DFT results

WC run on MgScHfFe in P4mm, (110) surface, 6.5 Å film finished: electron work function = 3.3 eV